With r2SCAN+rVV10//rev-vdW-DF2, we obtain for Rh(CH2CHCH2)(CO) adsorbed on Si-terminated MnP-type RhSi(011) (axes b < a < c) precovered with 6.3 Cl per nm² (1.58 nm² cell) (remark: the same calculation in rev-vdW-DF2 missed its lab check on clean surfaces; it binds differently on the clean surface) a change in adsorption energy from the clean surface (positive if weaker) of 0.44 eV.